Calculated properties

We ran DFT-r2SCAN on an H atom (neighbours Zn at 1.63 Å (which has 3 O), Ga at 1.79 Å (4 O); nearest O at 2.47 and 2.49 Å) at interstitial H (charge -1; as H on metal; nearest metals Zn at 1.6 Å, Ga at 1.8 Å, In at 3.1 Å, In at 3.3 Å and In at 3.3 Å) in amorphous In-Ga-Zn oxide (In:Ga:Zn = 3:1:1) (remark: such values missed their lab check, which had only other elements; a learned potential made the glass; usually not the lowest form at this charge) and found that its electric quadrupole coupling constant C_Q of the ²H nucleus is 0.066 MHz and its asymmetry parameter η of the electric field gradient tensor is 0.32.
We ran G0W0@ωB97X-D3(BJ)//ωB97X-D3(BJ) on gaseous SiPhF3 (name: trifluoro(phenyl)silane) (remark: not checked against measurements) and found that its IE of occupied level 16, numbered from the top with degenerate levels merged is 20.3 eV, its IE of occupied level 17, numbered from the top with degenerate levels merged is 24.1 eV, its IE of occupied level 18, numbered from the top with degenerate levels merged is 26.9 eV, its IE of occupied level 19, numbered from the top with degenerate levels merged is 37.5 eV and its IE of occupied level 20, numbered from the top with degenerate levels merged is 38.3 eV.
We ran harmonic transition-state theory on optB88-vdW//rev-vdW-DF2 on the reaction AlH3(N(CH3)3)* → AlH2(N(CH3)3)* + H* on Al/Ni-terminated NiAl(110) precovered with 2.4 dmap per nm² (1.64 nm² cell, dmap: 1-dimethylamino-2-propoxide) (remark: the same calculation in rev-vdW-DF2 missed its lab check on clean surfaces' barriers; the layer has a lower arrangement that the search missed; any barrier to entering the layer is left out; may be too fast, as any rise to the separated fragments isn't counted) and found that its log10(reaction probability per collision from the gas) at 300 °C, site blocking by the layer ignored is 0.0.
We ran HSE06 on r2SCAN geometries on an O atom (bonded to 3 In and 1 Ga; 3.48 Å from the defect) at interstitial H (charge +1; as a hydroxyl; nearest metals In at 2.5 Å, In at 2.7 Å, Ga at 2.7 Å, In at 2.7 Å and In at 2.9 Å) in indium gallium oxide (amorphous, 2 In per 1 Ga) (remark: such values missed their lab check; a learned potential made the glass) and found that its C_Q (e²qQ/h) of ¹⁷O is 2.64 MHz.
When the complex formed by Hf-site Zr and Hf-site Zr (ZrHf–ZrHf) in monoclinic HfO<sub>2</sub> [No. 14] (charge -1, spin 1/2, about C1 symmetry, nucleus: Zr with 7 O at 2.09 to 2.30 Å, part of the defect and with the most spin) is calculated with r2SCAN on HSE06 geometries, the net unpaired spin inside the atomic Voronoi polyhedron is 0.295 electrons.
We ran DFT-PBEsol on the band of the antisymmetric Si-C stretch of CH3 bonded to Si (mixed with the Al-O stretch of OH bonded to two Al; rock of CH3 bonded to Si; 2 modes per cell) at the reacting site after the step O-H* + SiMe3(NMe2) → O-SiMe3* + HNMe2 on surface-hydroxylated α-Al<sub>2</sub>O<sub>3</sub>(0001) with bridge-bonded OH at an areal density of 15.3 nm⁻² (computational cell 1.4 nm² in area) (remark: not checked against measurements; the product may have lower forms) and found that its IR intensity per cell with the field normal to the surface is 2.1 km/mol.
When the reaction 1/2 O2(g) → O(surface) on Ge(111) whose top Ge atoms each carry one H, after 14.4 O per nm² have adsorbed (periodic surface cell, 1.25 nm² in area) is calculated with HSE06//r2SCAN+rVV10 (remark: r2SCAN+rVV10 missed its lab check on metals; a rebuilt layer, which a real surface needn't reach), the average ΔE of reaction over the coverage range from zero to the present coverage is -2.41 eV and the mean energy of reaction for raising the coverage from 7.2 per nm² to this value is -2.33 eV.
We ran ωB97M-V/SMD//B3LYP-D4 on Ge–O bond cleavage in Ge(OH)F<sub>2</sub>-OSiH<sub>3</sub> (a cluster model of SiGe oxide) by HF in aqueous solution (associative attack at 1 molar etchant, with 3 more water molecules included explicitly) (remark: this method missed its lab check) and found that its Gibbs free energy of the fourth transition state (Ge-O bond cleavage) relative to the separated reactants at 25 °C is 6.9 kJ mol⁻¹ and its Gibbs free energy of the product complex relative to the separated reactants at 25 °C is -5.5 kJ mol⁻¹.